Calculated properties

compound	symmetry	functional	proportion of κL due to wave-like phonon tunnelling at 300 K (Boltzmann equation, r2SCAN) [%]	mean fractional phonon linewidth at T = 300 K from r²SCAN Boltzmann transport calculations [%]
GdSiBO5	P31	Boltzmann equation in r2SCAN	11.15	1.71